Simulation summary

At the optB86b-vdW on r²SCAN geometries level, V migration by the vacancy mechanism in Ni2Al3 (space group P-3m1) (on Al's site, paired with a vacancy of Al) shows a magnetic moment of V (at the transition state) of 0 μB.
At the RPBE on r²SCAN geometries level, interstitial vanadium diffusion in Al1 N1 Ti2 (space group P6$_3$/mmc, no. 194) shows a magnetic moment of V (in the lowest state) of 0.85 μB.